First-principles data

fluorinated (-111) surface of monoclinic HfO2 with 18.3 F atoms per nm², reaction Hf* + F* + Ga(NMe2)3(g) → Hf(NMe2)* + GaF(NMe2)2(g) at a top Hf atom (originally bonded to already come out onto the surface, 6.3 Å from its site, and has 6 F), in a rebuilt form of the surface, 1.31 nm² cell; r2SCAN+rVV10 (remark: not checked against measurements; the surface has many rebuilt forms, and lower ones may exist; the surface is metastable, as it has a lower form); reaction energy of the ligand's uptake 0.21 eV
am-Al2O3 with 7.2 F per nm² of surface, reaction Al* + F* + Ga(NMe2)3(g) → Al(NMe2)* + GaF(NMe2)2(g) at a top Al atom (originally bonded to 2 O and 2 F), 1.11 nm² cell; ωB97M-V//r2SCAN+rVV10 (remark: not checked against measurements; one patch of a glass that a learned potential made; the surface is metastable, as it has a lower form); reaction energy of the ligand's uptake 0.22 eV
β-ZrF4(-111) surface, reaction Zr* + F* + Al(CH3)3(g) → Zr(CH3)* + AlF(CH3)2(g) at a top Zr atom (originally bonded to 6 F), 1.80 nm² cell; RPBE//r2SCAN+rVV10 (remark: not checked against measurements); reaction energy of the ligand's uptake 0.48 eV
amorphous HfF4, reaction Hf(C2H5)* + F* + Zn(C2H5)2(g) → Hf(C2H5)2* + ZnF(C2H5)(g) at a top Hf atom (originally bonded to 6 F), 1.39 nm² cell; ωB97M-V//r2SCAN+rVV10 (remark: not checked against measurements; one site of one small amorphous model); reaction energy of the ligand's uptake 1.05 eV